* InAlSe2Te (Cm), +1.6% biaxial strain in the (001) plane, other dimensions held: r²SCAN+D3(BJ) (remark: doubtful: the gap is so narrow that the bands may be crossed or inverted) calculated lowest direct band-gap energy E_dir 0.874 eV
* AgHg2GaTe4 (I-42m): r²SCAN0 calculated lowest direct band-gap energy E_dir 1.420 eV
* gallium oxide (Ga2O3) (R-3), at 3 GPa: B1WC calculated lowest direct band-gap energy E_dir 4.718 eV; vs experiment: Ga2O3 (β, monoclinic, C2/m) at ambient pressure: smallest direct gap 4.76 eV
* RbLi2SbBr6 (R-3), -1.6% biaxial strain in the (0001) plane: HSE06 calculated lowest direct band-gap energy E_dir 3.796 eV, strain energy 1.876 meV per atom, mean in-plane stress σ∥ (positive = tensile) -0.553 GPa
* Ca3SiF2 (Cmcm): optB86b-vdW calculated lowest direct band-gap energy E_dir 1.120 eV
* MgCd5Se4Te2 (P3m1): mTASK calculated lowest direct band-gap energy E_dir 1.721 eV
* K2SrSiO4 (I-42m): HSE06 calculated lowest direct band-gap energy E_dir 5.099 eV
* Sn6Si3Ge (R3m): HSE06 calculated lowest direct band-gap energy E_dir 0.161 eV
* CsPbSe3 (P-1): HSE06 calculated lowest direct band-gap energy E_dir 1.302 eV
* RbScSe2 (R-3m): DD-PBE0 calculated lowest direct band-gap energy E_dir 3.088 eV
* ZrOSe (P4/nmm), on the lattice of ZrOS: HSE06 calculated lowest direct band-gap energy E_dir 0.933 eV